Simulation summary

gallium phosphide, P interstitial, charge 0, spin 1/2, about Cs symmetry, nucleus: P with 4 Ga at 2.32 to 2.36 Å, 3.79 Å from the atom with the most spin, mean of 2 alike by DD-PBE0 on HSE06 geometries (remark: the isotropic part lacks core polarization) → isotropic ³¹P hyperfine coupling a 46.6 MHz, axial ³¹P hyperfine coupling b (A∥ = a + 2b) 5.79 MHz
first transition state in the aqueous oxidation of the Si-Si bond of SiH2-SiH2 in the ring SiH2(SiH2)5 (a cluster model of amorphous silicon) by HO2⁻, 3 further explicit waters, etchant at 1 mol/L, multistep oxidation; at this point: Si-O forms by ωB97M-V/SMD//B3LYP-D4 → Si-Si Wiberg bond order (bond to the leaving group) 0.99, intrinsic atomic orbital charge on the central Si 0.27 e, intrinsic atomic orbital charge on the leaving Si 0.20 e, Si-O Wiberg bond order (forming bond) 0.11
hydrogen interstitial near the heterointerface of an amorphous Al2O3 film on amorphous In3GaZn2O8, amorphous Al2O3 layer, 0.2 Å away from interface 2, bonded to 1 oxygen when the charge is +1 and to 1 gallium when it is -1 by DFT-HSE06 (remark: one site in one model; the H stays a proton, with its electrons on the stack's own atoms; this method missed its lab check) → isotropic Ga-69 hyperfine coupling of the atom with the most spin (charge state 0) 3290.8 MHz
niobium, C_{i} migration, path: the lowest for long-range travel by DFT-PBEsol (remark: an unconfirmed saddle) → migration barrier 1.44 eV
SiH adlayer on the Co/Si-terminated CoSi(100) surface, periodic surface cell of 1.17 square nanometres by rev-vdW-DF2 (remark: not checked against measurements; at best metastable in rev-vdW-DF2) → mean formation energy per adsorbate (11.1 per nm², against SiH4(g) and H2(g)) -0.60 eV
Cu (111), bare, inhibitor layer of thiophene (bound by thiophene → C4H3S* + ½ H2), 1.48 nm² periodic slab model by r2SCAN+rVV10 (remark: this method missed its lab check on layers' densities and losses; the full layer is unfavourable at 200 °C and 100 Pa) → reaction energy per added molecule (from 4 to 4.7 per nm²) 0.09 eV, reaction energy per added molecule (from 4.7 to 5.4 per nm²) 1.25 eV
gas-phase ion-pair formation e⁻ + MoCl5(NHMe) → MoCl5⁻ + NHMe⁺ (rearranged) + e⁻ by ωB97M-V//ωB97X-D3(BJ) (remark: not checked against measurements; far from the other functionals) → thermochemical threshold energy at 0 K 2.76 eV
Sn-substituted β-Ga2O3 (C2/m, Sn on Ga sites, Sn/(Sn+Ga) = 8.33 at.%, 3.2×10²¹ cm⁻³), periodic supercell, dopant charge state q = 0, site next to 6 O, undoped r2SCAN cell parameters, site point group m, SOC not included by LAK on r2SCAN geometries (remark: not checked against measurements) → number of free electrons per dopant 1
F⁺ fragment ion production via e⁻ + BF3(OH2) → BF2(OH2) + F⁺ + 2e⁻ in the gas phase by ωB97M-V//ωB97X-D3(BJ) (remark: not checked against measurements) → thermochemical threshold energy at 0 K 24.87 eV
2H-tungsten diselenide, N interstitial, atoms exchanged with reservoirs of the pure elements by r2SCAN+rVV10 with HSE06 band edges (remark: a lower state may be missing; not checked against measurements) → formation energy with Fermi level in mid gap 2.33 eV, most stable charge with Fermi level in mid gap -1 e
adsorbed layer of NH3 on Al-terminated Al3Ta(110), periodic surface cell of 1.4 square nanometres by RPBE//rev-vdW-DF2 (remark: not checked against measurements) → mean adsorption energy per adsorbate (negative if bound) (0.7 per nm²) -0.55 eV, mean adsorption energy per adsorbate (negative if bound) (2.9 per nm²) -0.38 eV, mean adsorption energy per adsorbate (negative if bound) (4.3 per nm²) -0.29 eV, mean adsorption energy per adsorbate (negative if bound) (5.7 per nm²) -0.16 eV
the gas-phase reaction MoO2Br2 + SiH(OSiH3)3 → MoH(O)(OSi(OSiH3)3)Br2, second reactant: a molecular model of a hydride; surface modeled: silica by ωB97M-V//ωB97X-D3(BJ) → Eckart tunneling factor at the highest transition state (100 °C) 1, Eckart tunneling factor at the highest transition state (200 °C) 1, Eckart tunneling factor at the highest transition state (300 °C) 1, Eckart tunneling factor at the highest transition state (400 °C) 1
InGaZnO4 (amorphous, quench rate = 3 K/ps), In atom (bonded to 5 O; to 6 O without the defect; 2.17 Å from the defect) at an O vacancy (charge +2; the missing O was bonded to 2 In and 1 Zn; nearest metals In at 2.2 Å, Zn at 2.5 Å, Ga at 2.9 Å, In at 3.4 Å and Zn at 3.5 Å) by LAK on r2SCAN geometries (remark: such values missed their lab check, which had only other elements; a learned potential made the glass) → quadrupole coupling C_Q of ¹¹⁵In -258 MHz
Σ7 (41-50)[0001] symmetric tilt grain boundary in hcp Ru by RPBE (remark: not checked against measurements) → work of separation 4.05 J/m²
acetylacetone (enol) adsorbed on hydroxylated monoclinic HfO2(-111), with 2.3 terminal OH, 2.3 bridging OH and 2.3 H2O per nm², coverage 0.76 per nm², intact by ωB97M-V//r2SCAN+rVV10 (remark: not checked against measurements; at best metastable, as a reacted form is lower in r2SCAN+rVV10) → adsorption energy (negative if bound) -1.31 eV
a-InGaZnO (In:Ga:Zn = 2:1:3), Zn atom (neighbours O at 1.93, 2.09 and 2.12 Å; H at 1.62 Å; nearest metal Zn at 2.94 Å; 1.62 Å from the defect) at an O vacancy holding two H (charge 0; as two H on metals; the missing O was bonded to 1 In, 1 Ga and 2 Zn; nearest metals Ga at 1.9 Å, Zn at 2.1 Å, Zn at 2.1 Å, In at 2.4 Å and Zn at 3.3 Å) by DFT-r2SCAN (remark: not checked against measurements; a learned potential made the glass; with the core hole its sign may differ) → initial-state Zn 1s binding-energy shift (relative to its element's mean in the defect-free film) 0.94 eV, initial-state Zn 1s binding-energy shift (relative to the same atom without the defect) 0.41 eV